Computed values

Calculations on an O atom (bonded to 1 In, 2 Ga and 1 Zn at 1.90 to 2.27 Å) in amorphous InGaZnO4 of low density (5.24 g/cm³) (defect-free, quenched sample 6) with r²SCAN (remark: such values missed their lab check; a learned potential made the glass) yield a nuclear quadrupole coupling constant C_Q of ¹⁷O of -3.32 MHz and a quadrupole asymmetry parameter η of 0.36.